Simulation summary

* orthorhombic perovskite CaZrO₃, vacancy-mediated Ca self-diffusion, ion charge: 2, path: the easiest: r²SCAN on a learned potential's paths activation barrier for hopping 2.82 eV
* corundum Al₂O₃, Pd diffusing interstitially, net charge 0: RPA+ on r²SCAN's orbitals (remark: this method missed its lab check) migration barrier in the (0 0 1) plane 1.71 eV